Simulation summary

[DFT (PBEsol)] La3YO6 in Cm, +1% biaxial strain in the (001) plane: computed VBM–CBM gap = 3.9 eV
[HSE06+D3(BJ)] Mg2CdZnTe4 in P3m1, P3m1 order with 10% unlike pairs: computed VBM–CBM gap = 2.1 eV
[r2SCAN meta-GGA] gold gallium aluminum phosphide AuGa2AlP4 in Pm, #6: DOS near EF (about ±0.2 eV) = 0.303 states/eV per atom
[r2SCAN meta-GGA] rock-salt InN in Fm-3m: Voigt-Reuss-Hill Poisson ratio ν_VRH = 0.256, longitudinal sound velocity vl (polycrystalline) = 6.282 km s⁻¹, transverse elastic wave velocity in the polycrystal = 3.599 km s⁻¹, Debye temperature from elastic constants = 511.3 K; vs expt.: InN (P63mc): Debye temperature 674 K (300 K)
[DFT-LDA] Sb2Se2Te, 2D form (remark: doubtful): electron affinity χ = 4.7 eV
[DFT-LDA] FeB-type TiSi: DOS near EF (about ±0.2 eV) = 0.292 states/eV per atom
[DFT (PBE)] lead selenide PbSe, 2D form: ionisation energy = 4.6 eV
[SCAN] AuGaSn in I4mm (remark: doubtful: it includes the strain energy of another functional's geometry): ΔEf = 0.0 eV atom⁻¹
[DFT-LDA] cesium bromide CsBr in Fm-3m, #225, on the lattice of CsCl: effective mass of electrons = 0.52 m0
[DFT (PBEsol)] WMoSi4 in P2 (remark: doubtful): Voigt–Reuss–Hill shear modulus = 159.4 GPa, isotropic Young's modulus in the Voigt–Reuss–Hill (VRH) scheme = 388.0 GPa, Voigt-Reuss-Hill Poisson ratio ν_VRH = 0.217, longitudinal sound velocity vl (polycrystalline) = 7.348 km s⁻¹, transverse elastic wave velocity in the polycrystal = 4.417 km s⁻¹, Debye temperature from elastic constants = 614.1 K
[DFT (PBEsol)] intermetallic AgCuCd in Imma, #74, -0.75% uniaxial strain along [001]: DOS near EF (about ±0.2 eV) = 0.343 states/eV per atom, strain-induced change in total energy = 0.153 meV per atom, applied uniaxial stress (σ > 0 for tension) = -0.360 GPa
[r2SCAN meta-GGA] lithium titanium oxide LiTiO3 in P4mm, #99: computed VBM–CBM gap = 0.0 eV
[DFT (PBEsol)] PbGeSi2O8 in C2, #5: volume per atom = 15 Å^3/atom
[DFT (PBE)] WSeTe, sheet (remark: doubtful): electron affinity χ = 3.2 eV
[DFT (PBEsol)] PbB2SnO6 in R-3, #148: hole effective mass mh* harmonically averaged over directions = 1.828 m0
[MACE-MPA-0+D3(BJ) (machine-learned potential)] gallium aluminum nitride Ga2AlN3 in P3m1, #156, +4.5% biaxial strain in the (0001) plane: strain-induced change in total energy = 54.39 meV per atom, mean in-plane stress σ∥ (positive = tensile) = 16.49 GPa